Calculated properties

* monoclinic Ba2NiH4 [C2/c, monoclinic]: hybrid DFT (HSE06) theoretical VBM–CBM gap 1.31 eV